Computed values

DFT-r2SCAN gives the (110) surface of SrTiO3 (Pm-3m) (cubic perovskite structure, 16.6 Å slab, with a stepped cut in a cell of 5.52 × 7.81 Å) (remark: in r2SCAN the structure is unstable, or nearly so, even before it's strained; may depend on the slab's thickness; on a k-mesh that may miss the band edges) a calculated energy gap of the slab with surface states taken into account of 2.52 eV.
DFT-r2SCAN gives the recoil ejection of SiF2(OH) from the surface of rearranged form of amorphous SiO2 with OH, then modified (added HF: 4.1 per nm²) (kick along the outward normal to the group SiF2(OH) as a whole, which has 1 Si-O bond to the surface and whose Si lies 2.76 Å below the highest atom, 1.45 nm² cell at 0 K) (remark: a learned potential made the glass; on a coarse k-mesh that may miss the band edges) a calculated band-gap energy of the slab before the impulse is applied of 6.57 eV.